Computed values

formula	case	theory	d(H–Si) at the TS (bond formed) [Å]	TS bond length of the Sn–H bond that is cleaved [Å]	lower bound on the TS imaginary frequency [cm-1]
otherwise clean Si(001)-2×1	reaction SnH2* → SnH* + H* (decomposition of an adsorbed fragment; the group's H moves to a surface Si atom that is two bonds from its site) bridging the two atoms of one dimer (Si and Si), 2.36 nm² cell	r²SCAN+rVV10	1.84	1.99	618